## BaNb₂V₂O₁₁ [R-3m], electron transport
HSE06 + spin-orbit coupling results
thermopower at 300 K for a doping level of 1e+18 cm⁻³: -519 μV/K
thermopower at 300 K for a doping level of 1e+19 cm⁻³: -325 μV/K
thermopower at 300 K for a doping level of 1e+20 cm⁻³: -163 μV/K
thermopower at 300 K for a doping level of 1e+21 cm⁻³: -71 μV/K

## PtInF₆ [P-1]
r2SCAN and HSE06 results
max. polar LO freq.: 620 cm^-1

## AgCu2RuF8 [P-1]
DFT-r2SCAN results
average phonon frequency ⟨ω⟩: 247 cm^-1
first-moment Debye temperature: 475 K
largest gap in the vibrational density of states (VDOS): 9 cm^-1
zero-point vibrational energy: 46.0 meV atom⁻¹
specific heat cv at 298 K: 0.530 J g⁻¹ K⁻¹

## AgBiS2 [R-3m], holes
r2SCAN + spin-orbit coupling results
remark: The undoped crystal's own electrons and holes change the coefficient by 10 μV/K or more up to 10¹⁹ per cm³ at 600 K and up to 10²⁰ at 900 K, and the second set's often at heavier doping and lower temperature too. Those values hang on the gap, and on giving electrons and holes the same relaxation time. r2SCAN usually makes a gap too narrow. HSE06 gives these bands a gap of 0.67 eV
maximum PF/τ at 300 K: 45 ×10¹⁰ W/(m K² s)
maximum PF/τ at 600 K: 130 ×10¹⁰ W/(m K² s)
maximum PF/τ at 900 K: 190 ×10¹⁰ W/(m K² s)

## Ca2IrO4 [Pbca]
PBEsol+U results
max. polar LO freq.: 666 cm^-1

## C₆H₄CuN₅ [P-1], hole carriers
HSE06 + spin-orbit coupling results
remark: The holes are so heavy that they may hop rather than move in bands, which the calculation assumes
thermopower at 300 K for a doping level of 1e+18 cm⁻³: 719 μV/K
thermopower at 300 K for a doping level of 1e+19 cm⁻³: 520 μV/K
thermopower at 300 K for a doping level of 1e+20 cm⁻³: 322 μV/K
thermopower at 300 K for a doping level of 1e+21 cm⁻³: 129 μV/K

## chalcopyrite CuAlSe2 [I-42d]
r2SCAN + spin-orbit coupling results
a-axis Seebeck coefficient αa (undoped, T = 900 K): -673 μV/K
intrinsic Seebeck coefficient along the c axis at 900 K: -651 μV/K

## La5Pd2O12 [C2/m]
DFT-r2SCAN results
single-axis rms displacement u_rms (La, 298 K): 0.070 Å
single-axis rms displacement u_rms (Pd, 298 K): 0.060 Å
single-axis rms displacement u_rms (O, 298 K): 0.083 Å